Calculated properties

r2SCAN gives a vacancy adjacent to substitutional In in Si (silicon) (net magnetization 2 μB (q = -1), 1 μB (q = -2)) (remark: it has rearranged away from the named sites; the spin is unsure; one charge would lose its carrier to a band; such values missed their lab check) a relaxation energy (charge -1, from the geometry of charge -2) of 0.02 eV, a Huang Rhys factor (charge -1, from the geometry of charge -2) of 0.85, an effective phonon energy (charge -1, along the -1/-2 configuration coordinate) of 29 meV, a relaxation energy (charge -2, from the geometry of charge -1) of 0.02 eV, a Huang Rhys factor (charge -2, from the geometry of charge -1) of 0.82 and an effective phonon energy (charge -2, along the -1/-2 configuration coordinate) of 28 meV.

r2SCAN gives a missing Si atom in beta-silicon nitride (net magnetization 0 μB (q = -2), 1 μB (q = -3)) (remark: a lower electronic state was found; such values missed their lab check) a relaxation energy (charge -2, from the geometry of charge -3) of 1.46 eV and a relaxation energy (charge -3, from the geometry of charge -2) of 3.13 eV.